First-principles data

| Compound | Symmetry | System | Functional | Remark | Mean electron effective mass [m_e] |
|---|---|---|---|---|---|
| lead titanium tin oxide Pb2TiSnO6 | No. 38 | - | DFT (PBEsol) | - | 0.36 |
| indium gallium nitride InGaN2 | No. 8 | uniaxial strain ε = -4.5% along [001] | DFT (PBEsol) | - | 0.07 |
| HfZrTi2O8 | C222 | -1.6% uniaxial strain along [001] | DFT (PBEsol) | doubtful | 0.75 |
| indium gallium aluminum arsenide InGaAlAs3 | No. 44 | - | optB88-vdW | - | 0.03 |
| cesium lithium tantalum oxide CsLiTa2O6 | No. 225 | - | DFT (PBE) | - | 0.40 |
| tantalum niobium oxide TaNbO5 | No. 6 | ε_biax = -1% in the (010) plane | DFT (PBE) | doubtful | 0.48 |
| gold aluminum fluoride AuAlF4 | No. 65 | - | r²SCAN+D3(BJ) | - | 0.81 |
| barium zirconium hafnium oxide Ba2ZrHfO6 | No. 225 | - | PBE+rVV10L | - | 0.49 |
| Sr2Bi2O4BrCl | No. 38 | ε_biax = -1.5% in the (001) plane | DFT (PBEsol) | doubtful | 0.63 |
| yttrium gallium aluminum nitride Y3GaAl2N6 | No. 156 | - | DFT (PBEsol) | - | 0.25 |
| barium strontium hafnium oxide BaSrHf2O6 | No. 123 | +1.2% shear, axes [110] and [001] | DFT (r2SCAN) | doubtful: the result may have an error that comes from the set-up or the analysis | 0.50 |
| GeSiN2O | No. 8 | +3% uniaxial deformation along [010], cell otherwise fixed | DFT (PBE) | - | 0.44 |
| lead zirconium titanium oxide Pb3ZrTi2O9 | No. 6 | ε_biax = +0.8% in the (010) plane | PBE+U | - | 0.35 |
| Sr2GeMnO6 | No. 164 | - | DFT (PBEsol) | not the ground state; doubtful | 1.74 |
| GeSi7C8 | No. 156 | - | GFN1-xTB (tight binding) | - | 0.55 |
| CsLaNb2O7 | P4/mmm | +2% uniaxial strain along [100], other dimensions held | RPBE | - | 0.51 |
| sodium tin phosphide NaSnP | No. 186 | ε_biax = +3% in the (10-10) plane | AM05 | - | 0.27 |
| TiSiC2 | No. 8 | - | DFT (r2SCAN) | doubtful | 4.81 |
| Al3PAs2 | No. 44 | - | DFT (PBEsol) | doubtful | 0.31 |
| GeSSe | - | free-standing 2D crystal, in the SnSSe lattice | DFT (PBE) | - | 0.35 |
| K3NaCr2O8 | P-3m1 | - | LAK | - | 5.16 |
| alpha-Ga4GeO8 | - | ε_biax = -1% in the (010) plane | PBE+D3 | - | 0.26 |
| W2SSe3 | - | free-standing 2D crystal, uniaxial strain εyy = +3%, y in-plane and ⊥ shortest lattice vector | DFT (PBE) | - | 0.33 |
| lead titanium tin oxide Pb3Ti2SnO9 | No. 8 | - | DFT (r2SCAN) | doubtful | 1.50 |